{"formula": "Hf4Pd", "sg": "I4/mmm", "xc": "optB86b-vdW", "remark": "doubtful: it includes the strain energy of another functional's geometry", "formation energy [eV/atom]": -0.28}
{"formula": "CaMg2P2O8", "sg": "R-3", "xc": "PBEsol", "formation energy [eV/atom]": -2.71}
{"formula": "Ge2MnSe4", "sg": "R-3m", "xc": "SOGGA", "density of states within about 0.2 eV of the Fermi level [states/eV per atom]": 0.423, "spin polarisation near the Fermi level [%]": 46.59, "largest spin moment on one atom [μB]": 3.483}
{"formula": "K2Li3I5", "sg": "C2/m", "xc": "LDA", "volume [Å³/atom]": 31.3}